r2SCAN+U predicts that CuCo3O4 in C2/m has an energy of formation of -1.11 eV/atom.

r2SCAN+U predicts that Na2Mn2Si2O7 in P21/c has an energy of formation of -2.58 eV/atom.

DFT-r2SCAN predicts that Mn4Zn4Ga in I4/mmm has an energy of formation of -0.11 eV/atom.

DFT-r2SCAN predicts that SrAgAl in Pmmn has an energy of formation of -0.24 eV/atom.